Calculated properties

hexagonal TiW3N4 [P-6m2] was studied in HSE06, where its density of states within about 0.2 eV of the Fermi energy equals 0.278 states/eV per atom.

Within PET-OMat-S (machine-learned potential), orthorhombic In3AlN3Sb [Pmm2] is found to have an E_f of 0.03 eV atom⁻¹.

monoclinic ordered Sn0.25Ge0.375Si0.375 [Cm] was studied in PET-OMat-S (machine-learned potential), where its longitudinal sound velocity vl (polycrystalline) equals 4.970 km s⁻¹, its transverse sound velocity vt of the polycrystalline aggregate equals 2.954 km s⁻¹ and its Debye temperature from elastic constants equals 332.1 K.

orthorhombic ordered Hg0.5Cd0.5S0.5Se0.5 [Pmm2] was studied in r²SCAN+rVV10, where its E_f equals -0.48 eV atom⁻¹.

orthorhombic PdAgO2 [Pmmm] (biaxially strained by -1% in the (001) plane) was studied in HSE06, where its atomic volume equals 13.4 Å3/atom.

Within r2SCAN, MnRh2Al3 [P4/mmm] (on the lattice of MnCo2Al3) is found to have a density of states within about 0.2 eV of the Fermi energy of 0.330 states/eV per atom, a spin polarization near the Fermi level of -16.05 % and a largest on-site spin moment of 2.109 Bohr magnetons.

Within LDA, hexagonal CaMgAl [P-62m] is found to have an E_f of -0.19 eV atom⁻¹.

Within r²SCAN+D4, monoclinic ordered CsAcSe0.5S1.5 [Pm] is found to have a direction-averaged optical dielectric constant of 4.199 and a mean long-wavelength refractive index of 2.049.